Computed values

1. the aqueous cleavage of the Ge-H bond of Ge(GeH3)F2-H (a cluster model of germanium) by F⁻, 3 further explicit waters, etchant at 1 mol/L, associative path: r²SCAN-D4/SMD//B3LYP-D4 (remark: this method missed its lab check; no saddle was found, so a constrained structure stands in for it; in ωB97M-V/SMD it lies below a neighboring minimum, so is no barrier from that side) Gibbs free energy of the first transition state (Ge-F bond formation) relative to the separated reactants at 25 °C 31.1 kJ/mol
2. the aqueous cleavage of the Si-O bond of Si(CH3)(OH)2-OSiH3 (a cluster model of a low-k organosilicate) by water, 3 further explicit waters, in pure water, associative path: DLPNO-CCSD(T)/CBS//B3LYP-D4 plus ωB97M-V/SMD solvation (remark: this method missed its lab check; in ωB97M-V/SMD it lies below a neighboring minimum, so is no barrier from that side) G(TS1) − ΣG(isolated reactants) at 25 °C (Si–O bond formation and 2 H transfers) 114.8 kJ/mol, ΔG(TS2, Si–O cleavage + H transfer) vs. separated reactants at 25 °C 110.6 kJ/mol
3. aqueous-phase H2O2 oxidation of the Si(OH)3-SiH3 cluster model of Si at its Si-Si bond, 1 M etchant, +2 explicit H2O, multi-step oxidation: LC-ωPBE-D3(BJ)/SMD//B3LYP-D4 (remark: this method missed its lab check; in ωB97M-V/SMD it lies below a neighboring minimum, so is no barrier from that side) G(TS1) − ΣG(isolated reactants) at 25 °C (Si–O bond formation and 2 H transfers) 79.9 kJ/mol, free energy of the hydrogen-transfer transition state TS2 with respect to the isolated reactants at 25 °C 80.0 kJ/mol
4. hydrolysis of the Ge–Sn bond in the GeSn cluster model Ge(OH)3-SnH3 by H2O in aqueous solution, extra explicit H2O: 3, medium: pure water, mechanism: associative: PBE0-D3(BJ)/SMD//B3LYP-D4 (remark: this method missed its lab check; in ωB97M-V/SMD it lies below a neighboring minimum, so is no barrier from that side) G(TS1) − ΣG(isolated reactants) at 25 °C (Ge–O bond formation and 2 H transfers) 80.9 kJ/mol